Calculated properties

triclinic Fr3Pu2Cl8 (P-1) / r2SCAN+rVV10 shifted to the HSE06 gap / refractive index at long wavelengths 2.20 / electronic permittivity 4.82 / refractive index at 589 nm 1.80 / birefringence at long wavelengths 1.077 / birefringence at 589 nm 0.185 / onset of direct absorption at 1 per μm 0.59 eV
monoclinic C3H7N3O4S (P2_1/c) / r2SCAN+rVV10 shifted to the HSE06 gap / refractive index at long wavelengths 1.62 / electronic permittivity 2.63 / refractive index at 589 nm 1.64 / birefringence at long wavelengths 0.094 / birefringence at 589 nm 0.099 / Abbe number 58
monoclinic Fe2IrBr8 (Cm) / r2SCAN+U+rVV10 shifted to the HSE06 gap / refractive index at long wavelengths 2.21 / electronic permittivity 4.89 / refractive index at 589 nm 2.47 / birefringence at long wavelengths 0.253 / birefringence at 589 nm 0.596 / onset of direct absorption at 1 per μm 1.81 eV
monoclinic RbBeScSe3 (P2_1/m) / r2SCAN+rVV10 shifted to the HSE06 gap / refractive index at long wavelengths 2.30 / electronic permittivity 5.28 / refractive index at 589 nm 2.46 / birefringence at long wavelengths 0.168 / birefringence at 589 nm 0.260 / onset of direct absorption at 1 per μm 2.95 eV
monoclinic CdScO(AsO4) (C2/c) / r2SCAN shifted to the HSE06 gap / refractive index at long wavelengths 1.88 / electronic permittivity 3.53 / refractive index at 589 nm 1.91 / birefringence at long wavelengths 0.098 / birefringence at 589 nm 0.106 / Abbe number 35
monoclinic MnFe7(PO4)8 (Pm) / r2SCAN+U shifted to the HSE06 gap / refractive index at long wavelengths 1.84 / electronic permittivity 3.38 / refractive index at 589 nm 1.89 / birefringence at long wavelengths 0.061 / birefringence at 589 nm 0.067 / Abbe number 20
rhombohedral CrVF6 (R-3) / r2SCAN+U shifted to the HSE06 gap / refractive index at long wavelengths 1.61 / electronic permittivity 2.58 / refractive index at 589 nm 1.63 / birefringence at long wavelengths 0.013 / birefringence at 589 nm 0.016 / Abbe number 32
monoclinic CsRbSiS3 (C2/m) / r2SCAN+rVV10 shifted to the HSE06 gap / refractive index at long wavelengths 1.90 / electronic permittivity 3.62 / refractive index at 589 nm 1.95 / birefringence at long wavelengths 0.087 / birefringence at 589 nm 0.101 / Abbe number 25
rhombohedral Na2TlScBr6 (R3) / r2SCAN+rVV10 shifted to the HSE06 gap / refractive index at long wavelengths 1.88 / electronic permittivity 3.55 / refractive index at 589 nm 1.95 / birefringence at long wavelengths 0.004 / birefringence at 589 nm 0.003 / Abbe number 20
trigonal ZnBeS2 (P3m1) / r2SCAN shifted to the HSE06 gap / refractive index at long wavelengths 2.25 / electronic permittivity 5.07 / refractive index at 589 nm 2.32 / birefringence at long wavelengths 0.053 / birefringence at 589 nm 0.060 / Abbe number 27
monoclinic Mn4(C2O4)(PO4)2·2H2O (P2_1/c) / r2SCAN+U+rVV10 shifted to the HSE06 gap / refractive index at long wavelengths 1.62 / electronic permittivity 2.64 / refractive index at 589 nm 1.64 / birefringence at long wavelengths 0.100 / birefringence at 589 nm 0.110 / Abbe number 51
monoclinic BaLa2IrO6(O2) (P2/m) / r2SCAN shifted to the HSE06 gap / refractive index at long wavelengths 2.47 / electronic permittivity 6.09 / refractive index at 589 nm 3.41 / birefringence at long wavelengths 0.108 / birefringence at 589 nm 0.727 / onset of direct absorption at 1 per μm 2.06 eV
monoclinic C4H9NO2 (C2/c) / r2SCAN+rVV10 shifted to the HSE06 gap / refractive index at long wavelengths 1.56 / electronic permittivity 2.43 / refractive index at 589 nm 1.57 / birefringence at long wavelengths 0.046 / birefringence at 589 nm 0.049 / Abbe number 68
triclinic TlFePaO5 (P-1) / r2SCAN+U shifted to the HSE06 gap / refractive index at long wavelengths 2.55 / electronic permittivity 6.52 / refractive index at 589 nm 2.54 / birefringence at long wavelengths 0.650 / birefringence at 589 nm 0.870 / onset of direct absorption at 1 per μm 1.28 eV
orthorhombic UV2O8 (Pnma) / r2SCAN shifted to the HSE06 gap / refractive index at long wavelengths 1.98 / electronic permittivity 3.92 / refractive index at 589 nm 2.05 / birefringence at long wavelengths 0.093 / birefringence at 589 nm 0.113 / Abbe number 19
monoclinic Pb(SH)Br (C2/m) / r2SCAN shifted to the HSE06 gap+SOC / refractive index at long wavelengths 2.43 / electronic permittivity 5.91 / refractive index at 589 nm 2.63 / birefringence at long wavelengths 0.089 / birefringence at 589 nm 0.115 / onset of direct absorption at 1 per μm 2.76 eV
tetragonal NH4FeCl4 (I4_1/a) / r2SCAN+U+rVV10 shifted to the HSE06 gap / refractive index at long wavelengths 1.73 / electronic permittivity 3.00 / refractive index at 589 nm 1.79 / birefringence at long wavelengths 0.003 / birefringence at 589 nm 0.002 / Abbe number 16
trigonal Ca2O(OH)2 (P-3m1) / r2SCAN+rVV10 shifted to the HSE06 gap / refractive index at long wavelengths 1.66 / electronic permittivity 2.75 / refractive index at 589 nm 1.68 / birefringence at long wavelengths 0.005 / birefringence at 589 nm 0.009 / Abbe number 49
hexagonal RbLiBeF4 (P6_3) / r2SCAN shifted to the HSE06 gap / refractive index at long wavelengths 1.35 / electronic permittivity 1.83 / refractive index at 589 nm 1.36 / birefringence at long wavelengths 0.000 / birefringence at 589 nm 0.000 / Abbe number 120
monoclinic Sr2HfVO6 (C2/m) / r2SCAN+U shifted to the HSE06 gap / refractive index at long wavelengths 2.11 / electronic permittivity 4.45 / refractive index at 589 nm 2.18 / birefringence at long wavelengths 0.088 / birefringence at 589 nm 0.114 / onset of direct absorption at 1 per μm 2.55 eV
hexagonal Zr2I3Br3 (P-62m) / r2SCAN+rVV10 shifted to the HSE06 gap / refractive index at long wavelengths 2.74 / electronic permittivity 7.49 / birefringence at long wavelengths 1.484 / birefringence at 589 nm 1.226 / onset of direct absorption at 1 per μm 1.30 eV / computed onset above band gap 0.45 eV
rhombohedral Ga3O3N (R-3m) / r2SCAN shifted to the HSE06 gap / refractive index at long wavelengths 2.01 / electronic permittivity 4.05 / refractive index at 589 nm 2.05 / birefringence at long wavelengths 0.033 / birefringence at 589 nm 0.036 / Abbe number 37
ErAcO3 (Pnma) / r2SCAN shifted to the HSE06 gap / refractive index at long wavelengths 1.99 / electronic permittivity 3.95 / refractive index at 589 nm 2.02 / birefringence at long wavelengths 0.029 / birefringence at 589 nm 0.031 / Abbe number 44
SrP2O6 (C2/c) / r2SCAN shifted to the HSE06 gap / refractive index at long wavelengths 1.57 / electronic permittivity 2.46 / refractive index at 589 nm 1.58 / birefringence at long wavelengths 0.031 / birefringence at 589 nm 0.032 / Abbe number 81 [observed: SrP2O6 (amorphous): refractive index = 1.5614 (at 546 nm)]